Calculated properties

A neutral Kr interstitial in BaMg2MnSe4 in Cmcm (32-atom cell, from the pure elements) was studied in HSE06 hybrid DFT (remark: doubtful: it includes the strain energy of another functional's geometry), where its defect formation energy equals 2.66 eV.
Within DFT (PBEsol), a neutral titanium-site vacancy in ordered Hf₀.₅Ti₀.₅N in No. 194 (32-atom supercell, elemental reference states) is found to have a defect formation energy of 4.08 eV.
A neutral hydrogen interstitial defect in ScGe₂TaO₈ in No. 119 (24-atom supercell, elemental reference states) was studied in DFT (PBEsol), where its defect formation energy equals 1.65 eV.
Within DFT (PBEsol), a neutral S vacancy (site 2 of 5) in CdZn4S5 in Cm (30-atom cell, from the pure elements) is found to have a defect formation energy of 3.27 eV.
Within SOGGA, a neutral Y vacancy (20-fold site) in Y3Zn2Al7 in R-3m (48-atom cell, from the pure elements) (remark: doubtful: it includes the strain energy of another functional's geometry) is found to have a defect formation energy of 3.11 eV.
A neutral copper interstitial defect in ordered Ga₀.₆Al₀.₄P₀.₆Sb₀.₄ in No. 8 (30-atom supercell, elemental reference states) was studied in DFT-LDA (remark: doubtful: it includes the strain energy of another functional's geometry), where its defect formation energy equals 1.61 eV.
Neutral tellurium on the sulfur site in SrLaAgS₂Te in No. 63 (36-atom supercell, elemental reference states) was studied in r2SCAN meta-GGA, where its defect formation energy equals 0.84 eV.
Within PET-OMAD-S (machine-learned potential), neutral magnesium on the gold site in BaMgAu₂Ga in No. 119 (25-atom supercell, elemental reference states) is found to have a defect formation energy of 1.28 eV.
Neutral indium on the silver site (10-fold site) in Ag₁₂In₆Sn in No. 148 (38-atom supercell, elemental reference states) was studied in DFT (PBEsol), where its defect formation energy equals -0.08 eV.
A neutral palladium-site vacancy (site 5 of 5) in La₃TiPd₁₂ in No. 123 (32-atom supercell, elemental reference states) was studied in r²SCAN+D3(BJ)-ATM+SOC (remark: doubtful: it includes the strain energy of another functional's geometry), where its defect formation energy equals 1.76 eV.
Within r2SCAN meta-GGA, neutral aluminum on the chromium site in ZrCr₂Al₄ in No. 139 (28-atom supercell, elemental reference states) is found to have a defect formation energy of -0.23 eV.
A neutral F interstitial in CsNaPbF6 in P312 (27-atom cell, from the pure elements) was studied in SevenNet-0+D3(BJ) (machine-learned potential), where its defect formation energy equals -0.25 eV.